Calculations on Cmcm ZrSi2(010) on P-1 CaGe2O5(010) with r2SCAN+rVV10 (remark: this method failed a lab check: work of separation) yield a work of separation of 1.71 J m-2.
Calculations on I41/amd TiO2(101) on R-3m TlErS2(0001) with r2SCAN+rVV10 yield a work of separation of 0.257 J m-2, a shortest nearest-neighbour distance across the interface of 3.08 Å and an interface dipole potential step ΔV of 0.925 eV.